formula, symmetry, system, method, remark, energy relative to the P-6m2 order with 12% unlike pairs [meV/atom]
TiMoN₂, P3̄m1, -, DFT-PBEsol, doubtful: it includes the strain energy of another functional's geometry, -24.94
ordered W₀.₅Mo₀.₅N, P6̄m2, "ordered, space group P6̄m2, 6% unlike pairs", PET-OMAD-S (machine-learned potential), -, 2.149